| compound | case | theory | result |
|---|---|---|---|
| otherwise bare GaN (10-10) face strained −1.5% parallel to the surface | reaction CH3* + H* → CH4(g) (recombinative desorption) at two bonded surface atoms (Ga-CH3 and N-H), 1.28 nm² surface cell | r2SCAN+rVV10 | C-H distance at the transition state (a bond that the reaction forms) 1.37 Å; Ga-C distance at the transition state (a bond that the reaction breaks) 2.19 Å; N-H distance at the transition state (a bond that the reaction breaks) 1.46 Å; lower bound on the transition state's imaginary frequency 1514 cm-1 |
| otherwise adsorbate-free InP(110) surface | reaction C2H5* + H* → C2H6(g) (recombinative desorption) at two bonded surface atoms (In-C2H5 and P-H), 1.47 nm² surface cell | r2SCAN+rVV10 | C-H distance at the transition state (a bond that the reaction forms) 1.62 Å; In-C distance at the transition state (a bond that the reaction breaks) 2.35 Å; P-H distance at the transition state (a bond that the reaction breaks) 1.71 Å; lower bound on the transition state's imaginary frequency 1227 cm-1 |